With DD-PBE0 on HSE06 geometries, we obtain for Bi_{Si}–S_{Si} in diamond cubic silicon (charge 0, spin 1/2, about Cs symmetry, nucleus: Si with 1 S at 2.33 Å and 3 Si at 2.33 to 2.35 Å, with the most spin, mean of 2 alike) (remark: probably depends on the cell's size; the isotropic part lacks core polarization) an isotropic HFCC of ²⁹Si of -24.4 MHz and an anisotropic part b of the silicon-29 hyperfine interaction (where A∥ = a + 2b) of -10.1 MHz.
Calculations on B on Si's site next to Ge on Si's site in 4H-SiC (P63mc) (4H polytype, charge 0, spin 1/2, on the hexagonal site of Si and the hexagonal site of Si, about C1 symmetry, nucleus: Si with 4 C at 1.86 to 1.90 Å, 1.86 Å from the atom with the most spin) with HSE06 (remark: the isotropic part lacks core polarization) yield an isotropic HFCC of ²⁹Si of 28.7 MHz and an anisotropic part b of the silicon-29 hyperfine interaction (where A∥ = a + 2b) of 0.75 MHz.